DFT results

In2Se in P63/mmc by r2SCAN => shear modulus 13 GPa, Young's modulus 34 GPa
LuP2O2N3 in P2_1/c by r2SCAN => shear modulus 62 GPa, Young's modulus 161 GPa
Co2UB2 in I4/mmm by PBEsol => shear modulus 124 GPa, Young's modulus 319 GPa
VSbO5 in P2_12_12_1 by r²SCAN+U+rVV10 => shear modulus 33 GPa, Young's modulus 81 GPa
Ba2BiRhO5 in Cmcm by r²SCAN+rVV10 => shear modulus 58 GPa, Young's modulus 144 GPa
Ir4Zr3Si4 in Immm by r2SCAN => shear modulus 111 GPa, Young's modulus 285 GPa
TiNaKGeO5 in P4/nmm by r2SCAN => shear modulus 44 GPa, Young's modulus 114 GPa
BeCs2I4 in P2_1/m by r²SCAN+rVV10 => shear modulus 5 GPa, Young's modulus 14 GPa
Pt2IrRu3Ni in Pnma by r2SCAN => shear modulus 121 GPa, Young's modulus 319 GPa
CrGaFeO4 in Imma by r²SCAN+U => shear modulus 71 GPa, Young's modulus 189 GPa
ZnCuPS4 in I-4 by r2SCAN => shear modulus 28 GPa, Young's modulus 71 GPa
YTi3TaN5 in Pmmn by PBEsol => shear modulus 152 GPa, Young's modulus 383 GPa
Mo7VK2S16 in P1 by r2SCAN => shear modulus 20 GPa, Young's modulus 50 GPa
Ta7B2C6 in P-3m1 by r2SCAN => shear modulus 225 GPa, Young's modulus 553 GPa
Mn2CsSe3 in Cmcm by r²SCAN+rVV10 => shear modulus 12 GPa, Young's modulus 30 GPa
Ga3Hf6Ge6SiTe2 in Imm2 by r²SCAN+rVV10 => shear modulus 58 GPa, Young's modulus 138 GPa
Rb2CuTaSe4 in Fddd by r²SCAN+rVV10 => shear modulus 8 GPa, Young's modulus 21 GPa
AlCaLiN2 in P-1 by r2SCAN => shear modulus 98 GPa, Young's modulus 231 GPa
ordered NiSb0.5As0.5 in Pmmn by r2SCAN => shear modulus 56 GPa, Young's modulus 149 GPa
CaLiB9 in C2/m by r2SCAN => shear modulus 81 GPa, Young's modulus 204 GPa
ordered SnSe0.5S0.5 in P2_1/m by r²SCAN+rVV10 => shear modulus 20 GPa, Young's modulus 51 GPa
Nb3Sc6C8 in P-31m by PBEsol => shear modulus 131 GPa, Young's modulus 317 GPa
Mn2CrSbO6 in R3 by r²SCAN+U => shear modulus 60 GPa, Young's modulus 160 GPa
ScTlS2 in R-3m by r²SCAN+rVV10 => shear modulus 34.2 GPa, Young's modulus 86 GPa